First-principles data

Task: estimate the GGA-PBEsol result for the (100) surface of La3Cu (Pnma) (7.0 Å film).
Answer: density of states within about 0.2 eV of the Fermi energy 1.316 states/eV per atom

Q: What does r²SCAN give for Ba2Pd6GeAs(11-20) surface (R-3m) (thickness t = 10.0 Å)?
A: The density of states within about 0.2 eV of the Fermi energy is 0.293 states/eV per atom.

Q: What does r²SCAN give for Ba2Au6AgZn(010) surface (C2/m) (thickness t = 6.9 Å) (remark: doubtful)?
A: The density of states within about 0.2 eV of the Fermi energy is 0.287 states/eV per atom.

Q: What does GGA-PBEsol give for Ta2NbRu3 (P4/mmm)?
A: The density of states within about 0.2 eV of the Fermi energy is 0.744 states/eV per atom.

Q: What does DFT-LDA give for a two-dimensional crystal of 1T-CrTe2 (thickness of 2 layers)?
A: The density of states within about 0.2 eV of the Fermi energy is 0.679 states/eV per atom, the spin polarization ratio near the Fermi energy is 54.63 % and the largest local spin magnetic moment μ_spin is 2.446 Bohr magnetons.

Task: estimate the HSE result for B2 LuCd(110) surface (thickness t = 7.7 Å).
Answer: density of states within about 0.2 eV of the Fermi energy 0.724 states/eV per atom

Task: estimate the SCAN+rVV10 result for Ni3Al(001) surface (Pmmn) (thickness t = 8.6 Å).
Answer: density of states within about 0.2 eV of the Fermi energy 1.210 states/eV per atom

Task: estimate the HSE result for the (110) surface of HfZr3CN3 (P4mm) (6.9 Å film).
Answer: density of states within about 0.2 eV of the Fermi energy 0.182 states/eV per atom

Q: What does r²SCAN give for the (11-20) surface of TaVN (P3m1) (6.0 Å film)?
A: The density of states within about 0.2 eV of the Fermi energy is 0.810 states/eV per atom.

Q: What does DFT-LDA give for CaCoSi(100) surface (P4/nmm) (thickness t = 9.7 Å)?
A: The density of states within about 0.2 eV of the Fermi energy is 0.847 states/eV per atom.

Q: What does vdW-DF2 give for ZrRu2Si2(100) surface (I4/mmm) (thickness t = 8.1 Å)?
A: The density of states within about 0.2 eV of the Fermi energy is 0.631 states/eV per atom.

Task: estimate the rVV10 result for CaRh2GeP(100) surface (I4mm) (thickness t = 4.0 Å).
Answer: density of states within about 0.2 eV of the Fermi energy 0.550 states/eV per atom

Q: What does rev-vdW-DF2 give for CaZn2AlSi(100) surface (I-4m2) (thickness t = 10.0 Å)?
A: The density of states within about 0.2 eV of the Fermi energy is 0.389 states/eV per atom.

Task: estimate the GGA-PBEsol result for a (110) film of Ti4AlSb (about 10 Å thick (on the ordered crystal's own axes)).
Answer: density of states within about 0.2 eV of the Fermi energy 1.321 states/eV per atom

Q: What does r²SCAN+rVV10 give for Co2Pt7 (Fmmm)?
A: The density of states within about 0.2 eV of the Fermi energy is 0.788 states/eV per atom, the spin polarization ratio near the Fermi energy is -27.47 % and the largest local spin magnetic moment μ_spin is 2.310 Bohr magnetons.

Task: estimate the r²SCAN result for Co4Ni5 (I4/mmm).
Answer: density of states within about 0.2 eV of the Fermi energy 0.901 states/eV per atom, spin polarization ratio near the Fermi energy -70.10 % and largest local spin magnetic moment μ_spin 1.973 Bohr magnetons

Q: What does r²SCAN+D3(BJ) give for MgTiZn2(110) surface (Fm-3m) (thickness t = 6.7 Å)?
A: The density of states within about 0.2 eV of the Fermi energy is 0.611 states/eV per atom.

Task: estimate the r²SCAN+D3(BJ)-ATM+SOC result for La2PtAs2 (P6_3/mmc).
Answer: density of states within about 0.2 eV of the Fermi energy 0.138 states/eV per atom

Q: What does optPBE-vdW give for a (100)-oriented film of BaNi2Si (approximately 10 Å thick, with La on the outermost Ba sites)?
A: The density of states within about 0.2 eV of the Fermi energy is 0.782 states/eV per atom.

Q: What does HSE give for Fe3Pt (R-3m)?
A: The density of states within about 0.2 eV of the Fermi energy is 0.386 states/eV per atom, the spin polarization ratio near the Fermi energy is -38.79 % and the largest local spin magnetic moment μ_spin is 3.209 Bohr magnetons.
Measurements on Fe3Pt (Cu3Au type, Pm-3m) find an ordered moment of 2.7 μB (for Fe, 4.2 K, atomically ordered).

Q: What does rMS-RPBEl give for the (110) surface of TiW2Mn (F-43m) (6.5 Å film)?
A: The density of states within about 0.2 eV of the Fermi energy is 1.075 states/eV per atom, the spin polarization ratio near the Fermi energy is 0.05 % and the largest local spin magnetic moment μ_spin is 2.934 Bohr magnetons.

Task: estimate the r²SCAN+SOC result for the (0001) surface of VRu3 (P63/mmc) (8.4 Å film).
Answer: density of states within about 0.2 eV of the Fermi energy 0.908 states/eV per atom

Q: What does r²SCAN give for Sc2SeS (R3m)?
A: The density of states within about 0.2 eV of the Fermi energy is 0.201 states/eV per atom and the average vF is 2.624 10⁵ m/s.

Task: estimate the vdW-DF3-opt1 result for ZrV3C4(11-20) surface (R-3m) (thickness t = 7.5 Å).
Answer: density of states within about 0.2 eV of the Fermi energy 0.498 states/eV per atom

Q: What does r²SCAN give for Ti2N(10-11) surface (P-31m) (thickness t = 12.9 Å)?
A: The density of states within about 0.2 eV of the Fermi energy is 0.810 states/eV per atom.

Q: What does r²SCAN+D3(BJ) give for a two-dimensional crystal of Zr2NbSe6 (C2/m) (thickness of 2 layers)?
A: The density of states within about 0.2 eV of the Fermi energy is 0.360 states/eV per atom.

Task: estimate the r²SCAN result for Ru5Ni3(11-20) surface (P3m1) (thickness t = 5.3 Å) (remark: doubtful).
Answer: density of states within about 0.2 eV of the Fermi energy 1.155 states/eV per atom, spin polarization ratio near the Fermi energy -23.42 % and largest local spin magnetic moment μ_spin 1.364 Bohr magnetons

Task: estimate the rVV10 result for a sheet of Hf3S2SeTe3 (R3) (1 layer).
Answer: density of states within about 0.2 eV of the Fermi energy 0.233 states/eV per atom

Task: estimate the optB86b-vdW result for TiWP2(10-10) surface (P-3m1) (thickness t = 11.0 Å).
Answer: density of states within about 0.2 eV of the Fermi energy 0.779 states/eV per atom

Task: estimate the HSE result for SrPdAgSi2 (I-4m2).
Answer: density of states within about 0.2 eV of the Fermi energy 0.343 states/eV per atom

Task: estimate the HSE result for Sc3Pd2Cu(10-10) surface (P-3m1) (thickness t = 8.0 Å).
Answer: density of states within about 0.2 eV of the Fermi energy 0.620 states/eV per atom

Task: estimate the GGA-PBEsol result for FeNi5Ga2 (I4/mmm).
Answer: density of states within about 0.2 eV of the Fermi energy 0.510 states/eV per atom, spin polarization ratio near the Fermi energy -13.20 %, GH 80.42 GPa, Young's modulus (Voigt–Reuss–Hill average) 212.6 GPa, C11 285.2 GPa and C12 130.1 GPa